At the RPBE level, Ta2W2S5Se3 [Cm, no. 8] (+3% biaxial strain in the (100) plane) shows a DOS near EF (about ±0.4 eV) of 0.391 states/eV per atom.